Within PBEsol (partly with r²SCAN force constants) + T-matrix and Boltzmann transport, Be substituting for C in 3C-silicon carbide in F-43m, #216 (net charge +4, off-centre Be in the optimised geometry, akin to an interstitial with an adjacent vacancy, scattering by mobile carriers omitted) (remark: the same calculation in r2SCAN missed its lab check on dopants that give free carriers; the defect's scattering is probably a little low; may not be converged in the phonon mesh; from a small supercell, whose images affect the defect strongly) is found to have a concentration of defects at which the phonon thermal conductivity at room temperature falls by 10% of 3.4e+18 per cm³ and a concentration of defects at which the phonon thermal conductivity at room temperature falls by 50% of 6.1e+19 per cm³.